DFT results

Compound & System & Functional & Remark & Result \\
\hline
Bi on Ti's site in amorphous TiN & mean over sites & PBEsol on r²SCAN geometries & not checked against measurements; a learned potential made the glass; some hops differ from the host atom's; only 1 site gave a value; sites were chosen for an easy hop of the host's atom & dopant–vacancy pair binding energy, adjacent Ti vacancy, positive if attractive 0.91 eV; activation energy of the vacancy hop relative to that of Ti itself (difference in barriers minus vacancy binding) -1.95 eV \\
Mg substituting for Ti in amorphous Ru50Ti50 & mean over sites & RPBE on r²SCAN geometries & not checked against measurements; a learned potential made the glass; only 1 site gave a value; sites were chosen for an easy hop of the host's atom & dopant–vacancy pair binding energy, adjacent Ti vacancy, positive if attractive -0.01 eV; vacancy exchange barrier with a neighboring Ti vacancy 0.31 eV \\